First-principles data

Crystal & Space group & Case & Functional & Remark & Result \\
\hline
VGa3 & Pm-3n & at 20 GPa & rSCAN & not the ground state & total magnetic moment per atom 0.60 μB/atom \\
Si6C5Ge & P3m1 & at 1.5 GPa & rev-vdW-DF2 & - & volume per atom 12.1 Å³ per atom \\
Pb2BiNbO6 & Amm2 & - & RPBE & doubtful: it relaxed to a cell whose proportions differ from the given one's by over 8% & calculated bandgap 2.08 eV \\
HgZnTe2 & P-4m2 & -2.25% axial strain in the [110] direction & PBE & - & elastic strain energy 1.521 meV atom⁻¹; uniaxial tensile stress (negative in compression) -0.608 GPa \\
Pb2BiVO6 & Amm2 & - & PBEsol & - & ρ 7.654 g/cc; average nearest-neighbour interatomic distance 1.989 angstrom; cell length a 7.528 angstrom; unit-cell parameter b 6.288 angstrom; c lattice constant 7.061 angstrom; average Bi-site bond length (6 nearest neighbors) 2.378 angstrom \\
ScGaP2O8 & P-4 & biaxially strained by +1% in the (001) plane & PBEsol & - & cell length a 5.223 angstrom; c lattice constant 7.673 angstrom; ρ 2.417 g/cc; average nearest-neighbour interatomic distance 1.599 angstrom; shortest Sc–X distance (X in the first shell) 1.953 angstrom; longest Sc–neighbour distance in the first coordination sphere 1.953 angstrom \\
Gd2Ni12As4P3 & P-6 & - & PBE+U & - & volume per atom 13.4 Å³ per atom \\
PbCaHf2O6 & I-42m & - & PBE & doubtful & electron band mass 0.45 m_0 \\
Hf4ZrCN4 & R3m & +2.4% axial strain in the [1-100] direction & LDA (VWN) & - & density of electronic states g(E) within roughly 0.2 eV on either side of the Fermi level 0.305 states/eV per atom \\
Na2TaNbSe6 & R3 & - & SevenNet-0 (machine-learned potential) & - & volume per atom 25.8 Å³ per atom \\
Cs3Bi (cesium bismuthide) & Fm-3m & - & PBE & - & ΔHf -0.33 eV/atom \\
CoPtCu & I4mm & - & PBEsol & - & total magnetic moment per atom 0.73 μB/atom \\